Substitutional cobalt on the aluminum site (Co_Al) in α-Al2O3 (net spin 3 μB at charge -1 and 2 μB at charge -2) was studied in DD-r2SCAN (remark: such values missed their lab check), where its classical (Franck-Condon) emission energy for radiative electron capture at charge -1 equals 0.90 eV, its vertical excitation energy from the defect level to the CBM, initial charge state -2 equals 3.23 eV, its vertical PL energy, valence band hole captured by the defect at q = -2 equals 6.92 eV and its E_abs for hole photoemission to the valence band from q = -1 (vertical) equals 9.25 eV.
The fluorine-lutetium pair (F_O–Lu_Hf) in monoclinic HfO2 (on the O site with 3 Hf neighbours at a mean 2.08 Å, net spin 0 μB at charge 0 and 1 μB at charge -1) was studied in HSE06 (remark: depends on the cell's size; the host also self-traps holes; such energies were too low in their lab check), where its vertical PL energy, valence band hole captured by the defect at q = -1 equals 4.63 eV.
Within HSE06, substitutional iridium on the zirconium site (Ir_Zr) in monoclinic ZrO2 [P21/c] (net spin 2 μB at charge +1 and 1 μB at charge 0) (remark: the spin is unsure; such energies were too low in their lab check) is found to have a classical (Franck-Condon) emission energy for radiative electron capture at charge +1 of 2.68 eV and a vertical excitation energy from the defect level to the CBM, initial charge state 0 of 4.37 eV.
Within r2SCAN, the magnesium-phosphorus pair (Mg_Si–P_Si) in low quartz (SiO2) (net spin 1 μB at charge +2 and 0 μB at charge +1) (remark: it has rearranged away from the named sites; the spin is unsure; one charge would lose its carrier to a band; such energies were too low in their lab check) is found to have a classical (Franck-Condon) emission energy for radiative electron capture at charge +2 of 5.27 eV and an E_abs for hole photoemission to the valence band from q = +2 (vertical) of 1.34 eV.
Within HISS, the oxygen-hydrogen pair (O_N–H_i) in GaN (net spin 1 μB at charge +1 and 0 μB at charge 0, in a metastable form at charge +1) (remark: one charge is never the lowest (negative U); the pair isn't bound at some charges; such values missed their lab check) is found to have a classical (Franck-Condon) emission energy for radiative electron capture at charge +1 of 1.14 eV, a vertical excitation energy from the defect level to the CBM, initial charge state 0 of 3.68 eV, a vertical PL energy, valence band hole captured by the defect at q = 0 of 0.38 eV and an E_abs for hole photoemission to the valence band from q = +1 (vertical) of 2.92 eV.
In on Ge's site next to a vacancy of Ge in diamond-cubic Ge [Fd-3m] (net spin 0 μB at charge -1 and 1 μB at charge -2) was studied in HISS (remark: it has rearranged away from the named sites; the spin is unsure; such values missed their lab check), where its classical (Franck-Condon) emission energy for radiative electron capture at charge -1 equals 0.56 eV, its vertical excitation energy from the defect level to the CBM, initial charge state -2 equals 0.61 eV, its vertical PL energy, valence band hole captured by the defect at q = -2 equals 0.45 eV and its E_abs for hole photoemission to the valence band from q = -1 (vertical) equals 0.50 eV.
Within DD-r2SCAN, Al on Zr's site next to interstitial H in HfZrO4 [Pc] (net spin 1 μB at charge +1 and 0 μB at charge 0) (remark: the same atoms are lower as another defect; such values missed their lab check) is found to have a classical (Franck-Condon) emission energy for radiative electron capture at charge +1 of 3.96 eV.
Substitutional aluminum on the scandium site (Al_Sc) in cubic Sc2O3 [Ia-3] (on the Sc site with 6 O neighbours at a mean 2.12 Å, net spin 1 μB at charge +1 and 0 μB at charge 0, in a metastable form at charge +1) was studied in HISS (remark: such values missed their lab check), where its classical (Franck-Condon) emission energy for radiative electron capture at charge +1 equals 4.17 eV and its E_abs for hole photoemission to the valence band from q = +1 (vertical) equals 2.48 eV.
The gallium-vacancy pair (Ga_Al–V_Al) in AlN (net spin 3 μB at charge 0 and 2 μB at charge -1) was studied in HISS (remark: such values missed their lab check), where its classical (Franck-Condon) emission energy for radiative electron capture at charge 0 equals 3.36 eV, its vertical excitation energy from the defect level to the CBM, initial charge state -1 equals 5.01 eV, its vertical PL energy, valence band hole captured by the defect at q = -1 equals 1.61 eV and its E_abs for hole photoemission to the valence band from q = 0 (vertical) equals 3.26 eV.
Substitutional technetium on the indium site (Tc_In) in InP (net spin 1 μB at charge +1 and 0 μB at charge 0) was studied in DD-r2SCAN (remark: such values missed their lab check), where its classical (Franck-Condon) emission energy for radiative electron capture at charge +1 equals 0.91 eV, its vertical excitation energy from the defect level to the CBM, initial charge state 0 equals 1.11 eV, its vertical PL energy, valence band hole captured by the defect at q = 0 equals 0.37 eV and its E_abs for hole photoemission to the valence band from q = +1 (vertical) equals 0.56 eV.
Within r2SCAN, substitutional rhenium on the titanium site (Re_Ti) in rutile (TiO2) (net spin 2 μB at charge +1 and 3 μB at charge 0, in a metastable form at charge +1) (remark: depends on the cell's size; the host also self-traps holes; such energies were too low in their lab check) is found to have a vertical PL energy, valence band hole captured by the defect at q = 0 of 1.07 eV.
The tin-fluorine pair (Sn_Ga–F_i) in InGaZnO4 [P2/m] (with its cations ordered, net spin 1 μB at charge +1 and 0 μB at charge 0) was studied in HSE06 (remark: such energies were too low in their lab check), where its classical (Franck-Condon) emission energy for radiative electron capture at charge +1 equals 0.53 eV and its E_abs for hole photoemission to the valence band from q = +1 (vertical) equals 2.49 eV.
The antimony-silicon pair (Sb_Si–Si_i) in Si (net spin 1 μB at charge 0 and 0 μB at charge -1) was studied in DD-r2SCAN (remark: it has rearranged away from the named sites; such values missed their lab check), where its classical (Franck-Condon) emission energy for radiative electron capture at charge 0 equals 0.30 eV, its vertical excitation energy from the defect level to the CBM, initial charge state -1 equals 0.38 eV, its vertical PL energy, valence band hole captured by the defect at q = -1 equals 0.77 eV and its E_abs for hole photoemission to the valence band from q = 0 (vertical) equals 0.85 eV.
Within HISS, a magnesium monovacancy (V_Mg) in MgO (net spin 3 μB at charge +1 and 2 μB at charge 0) (remark: such values missed their lab check) is found to have a classical (Franck-Condon) emission energy for radiative electron capture at charge +1 of 5.60 eV and an E_abs for hole photoemission to the valence band from q = +1 (vertical) of 2.21 eV.
Substitutional iron on the germanium site (Fe_Ge) in rutile GeO2 [P42/mnm] (net spin 3 μB at charge +1 and 2 μB at charge 0) was studied in r2SCAN (remark: one charge would lose its carrier to a band; such energies were too low in their lab check), where its classical (Franck-Condon) emission energy for radiative electron capture at charge +1 equals 2.00 eV and its E_abs for hole photoemission to the valence band from q = +1 (vertical) equals 0.50 eV.
Within HSE06, substitutional titanium on the aluminum site (Ti_Al) in AlAs (net spin 1 μB at charge 0 and 2 μB at charge -1) (remark: such energies were too low in their lab check) is found to have a classical (Franck-Condon) emission energy for radiative electron capture at charge 0 of 0.27 eV, a vertical excitation energy from the defect level to the CBM, initial charge state -1 of 0.54 eV, a vertical PL energy, valence band hole captured by the defect at q = -1 of 1.55 eV and an E_abs for hole photoemission to the valence band from q = 0 (vertical) of 1.81 eV.
Within DD-r2SCAN, substitutional gold on the silicon site (Au_Si) in zinc-blende SiC (net spin 3 μB at charge 0 and 2 μB at charge -1) (remark: the spin is unsure; such values missed their lab check) is found to have a classical (Franck-Condon) emission energy for radiative electron capture at charge 0 of 0.52 eV, a vertical excitation energy from the defect level to the CBM, initial charge state -1 of 1.03 eV, a vertical PL energy, valence band hole captured by the defect at q = -1 of 1.57 eV and an E_abs for hole photoemission to the valence band from q = 0 (vertical) of 2.09 eV.
Within DD-r2SCAN, an oxygen monovacancy (V_O) in rhombohedral LaAlO3 (net spin 1 μB at charge +1 and 0 μB at charge 0) (remark: such values missed their lab check) is found to have a classical (Franck-Condon) emission energy for radiative electron capture at charge +1 of 0.73 eV, a vertical excitation energy from the defect level to the CBM, initial charge state 0 of 2.85 eV, a vertical PL energy, valence band hole captured by the defect at q = 0 of 3.40 eV and an E_abs for hole photoemission to the valence band from q = +1 (vertical) of 5.51 eV.
Within r2SCAN, the vacancy-hydrogen pair (V_Ga–H_i) in monoclinic Ga2O3 (on the Ga site with 4 O neighbours at a mean 1.84 Å, net spin 1 μB at charge -1 and 0 μB at charge -2, in a metastable form at charge -1) (remark: such energies were too low in their lab check) is found to have a classical (Franck-Condon) emission energy for radiative electron capture at charge -1 of 1.20 eV.
Substitutional silver on the indium site (Ag_In) in bixbyite In2O3 (on the In site with 6 O neighbours at a mean 2.19 Å, net spin 0 μB at charge 0 and 1 μB at charge -1) was studied in DD-r2SCAN (remark: such values missed their lab check), where its classical (Franck-Condon) emission energy for radiative electron capture at charge 0 equals 0.16 eV and its vertical excitation energy from the defect level to the CBM, initial charge state -1 equals 2.29 eV.
Substitutional nickel on the silicon site (Ni_Si) in sinoite (Si2N2O) (net spin 4 μB at charge 0 and 3 μB at charge -1) was studied in DD-r2SCAN (remark: the spin is unsure; such values missed their lab check), where its classical (Franck-Condon) emission energy for radiative electron capture at charge 0 equals 5.13 eV, its vertical excitation energy from the defect level to the CBM, initial charge state -1 equals 7.04 eV, its vertical PL energy, valence band hole captured by the defect at q = -1 equals 1.01 eV and its E_abs for hole photoemission to the valence band from q = 0 (vertical) equals 2.92 eV.
The boron-carbon pair (B_Si–C_Si) in beta-Si3N4 (net spin 1 μB at charge 0 and 0 μB at charge -1, in a metastable form at charge -1) was studied in HSE06 (remark: the pair isn't bound at some charges; such energies were too low in their lab check), where its classical (Franck-Condon) emission energy for radiative electron capture at charge 0 equals 3.18 eV, its vertical excitation energy from the defect level to the CBM, initial charge state -1 equals 5.00 eV, its vertical PL energy, valence band hole captured by the defect at q = -1 equals 0.77 eV and its E_abs for hole photoemission to the valence band from q = 0 (vertical) equals 2.59 eV.
Within HISS, Sn on Y's site in cubic Y2O3 [Ia-3] (on the Y site with 6 O neighbours at a mean 2.28 Å, net spin 1 μB at charge 0 and 0 μB at charge -1) (remark: one charge is never the lowest (negative U); such values missed their lab check) is found to have a classical (Franck-Condon) emission energy for radiative electron capture at charge 0 of 0.73 eV and a vertical excitation energy from the defect level to the CBM, initial charge state -1 of 3.77 eV.
Within r2SCAN, a zinc monovacancy (V_Zn) in ZnTe (net spin 0 μB at charge 0 and 1 μB at charge -1) (remark: the spin is unsure; one charge would lose its carrier to a band; such energies were too low in their lab check) is found to have a classical (Franck-Condon) emission energy for radiative electron capture at charge 0 of 0.44 eV and an E_abs for hole photoemission to the valence band from q = 0 (vertical) of 1.36 eV.